Simulation summary

We ran DFT (r2SCAN) on a $\mathrm{S_{O}}$-$\mathrm{La_{Hf}}$ pair in monoclinic hafnium(IV) oxide (remark: a level of La_Hf–S_O may be missing) and found that its binding energy E$_{b}$ ($\mathrm{La_{Hf}}^{-}$ + $\mathrm{S_{O}}^{2+}$ → ($\mathrm{La_{Hf}}$-$\mathrm{S_{O}}$)$^{+}$, isolated defects minus complex) is 0.99 eV and its binding energy E$_{b}$ ($\mathrm{La_{Hf}}^{-}$ + $\mathrm{S_{O}}^{0}$ → ($\mathrm{La_{Hf}}$-$\mathrm{S_{O}}$)$^{-}$, isolated defects minus complex) is 0.42 eV.
We ran hybrid DFT (HSE06) on Ti on Si's site next to interstitial C in 4H-SiC in P63mc and found that its binding energy E$_{b}$ ($\mathrm{Ti_{Si}}^{0}$ + $\mathrm{C_{i}}^{2+}$ → ($\mathrm{Ti_{Si}}$-$\mathrm{C_{i}}$)$^{2+}$, isolated defects minus complex) is 0.92 eV, its binding energy E$_{b}$ ($\mathrm{Ti_{Si}}^{0}$ + $\mathrm{C_{i}}^{0}$ → ($\mathrm{Ti_{Si}}$-$\mathrm{C_{i}}$)$^{0}$, isolated defects minus complex) is 1.46 eV, its binding energy E$_{b}$ ($\mathrm{Ti_{Si}}^{0}$ + $\mathrm{C_{i}}^{-}$ → ($\mathrm{Ti_{Si}}$-$\mathrm{C_{i}}$)$^{-}$, isolated defects minus complex) is 1.74 eV and its binding energy E$_{b}$ ($\mathrm{Ti_{Si}}^{0}$ + $\mathrm{C_{i}}^{2-}$ → ($\mathrm{Ti_{Si}}$-$\mathrm{C_{i}}$)$^{2-}$, isolated defects minus complex) is 1.86 eV.
When B on Si's site next to interstitial Cu in α-quartz SiO2 in P3221 is calculated with hybrid DFT (HSE06), the binding energy E$_{b}$ (Fermi level at the valence band maximum, isolated defects minus complex) is 0.72 eV, the binding energy E$_{b}$ (Fermi level in the middle of the gap, isolated defects minus complex) is 1.56 eV and the binding energy E$_{b}$ (neutral pair from neutral constituents, isolated defects minus complex) is 6.13 eV.
When a $\mathrm{La_{Al}}$-$\mathrm{La_{Al}}$ pair in alpha-aluminum(III) oxide is calculated with hybrid DFT (HSE06), the binding energy E$_{b}$ (Fermi level at the valence band maximum, isolated defects minus complex) is -0.46 eV, the binding energy E$_{b}$ (Fermi level in the middle of the gap, isolated defects minus complex) is 0.22 eV, the binding energy E$_{b}$ (Fermi level at the conduction band minimum, isolated defects minus complex) is 0.29 eV and the binding energy E$_{b}$ (neutral pair from neutral constituents, isolated defects minus complex) is 0.22 eV.
We ran hybrid DFT (HSE06) on a $\mathrm{v_{Zr}}$-$\mathrm{Ta_{Zr}}$ pair in monoclinic zirconium(IV) oxide in P2$_{1}$/c (remark: the host may rearrange around Ta_Zr–v_Zr(+1); the host may rearrange around v_Zr(0); v_Zr can rearrange into a lower defect) and found that its binding energy E$_{b}$ (Fermi level at the host's own trapped hole's level, isolated defects minus complex) is 0.22 eV.